First-principles data

Crystal & Space group & System & Method & Result & measured \\
\hline
SrLaMnNbO6 & Pc & (11-3) surface & r2SCAN+U & surface energy γ 1.16 J m-2 & - \\
LiGaB2O5 & Ima2 & - & DFT (r2SCAN) & low-frequency dielectric constant 9.6 & - \\
Cu$_{3}$Zn$_{2}$Ga & Pmma & - & DFT (r2SCAN) & crystal density 8.53 g/cm3; energy above the lowest-energy combination of other phases 27 meV atom⁻¹; cohesive energy per atom 3.01 eV atom⁻¹; density of states at the Fermi level 0.25 per eV per atom & - \\
ZrMoC$_{2}$ & R3m & - & DFT (r2SCAN) & shear modulus 182 GPa; E-modulus 450 GPa & - \\
Cs$_{2}$O & Pn$\bar{3}$m & - & r2SCAN+rVV10 & formation enthalpy -0.85 eV atom⁻¹ & Cs2O (hexagonal, R-3m): formation enthalpy -346 kJ/mol (298 K) \\
TlAgCd$_{2}$Te$_{4}$ & Pmn2$_{1}$ & temperature: 300, bands: hse06, carriers: electrons, doping: 19 & perturbation theory (r2SCAN) & high-frequency dielectric constant ε$_{∞}$ used in the AMSET calculation 10.4 & - \\
Sc$_{4}$TiTaMo$_{4}$C$_{10}$ & R3m & - & anisotropic Eliashberg theory in r2SCAN & superconducting transition temperature from anisotropic Eliashberg theory with the r2SCAN functional 37.9 K & - \\
Zr3TiO8 & P21 & - & r2SCAN+rVV10 & crystal density 5.56 g/cm3; energy above the lowest-energy combination of other phases 35 meV atom⁻¹; cohesive energy per atom 7.47 eV atom⁻¹ & - \\
Mg$_{2}$ThSiN$_{4}$ & P3$_{1}$21 & - & DFT (r2SCAN) & crystal density 5.86 g/cm3; energy above the lowest-energy combination of other phases 134 meV atom⁻¹; cohesive energy per atom 5.43 eV atom⁻¹ & - \\
Ca$_{2}$TiS$_{4}$ & Pbam & - & r2SCAN+rVV10 & average volume per atom 21.2 Å³/atom & - \\
Zr$_{2}$B$_{2}$C & R$\bar{3}$m & - & DFT (r2SCAN) & formation enthalpy -1.00 eV atom⁻¹ & - \\
Ba$_{2}$Ta$_{5}$Nb$_{10}$O$_{32}$ & P1 & gap: HSE06, wavelength: 248, period: 100, width: 30, height: 150 & Meep, on r2SCAN & extinction ratio of the wire grid at 248 nm 41.8 dB; transmittance of the wire-grid polariser at a wavelength of 248 nm 40 % & - \\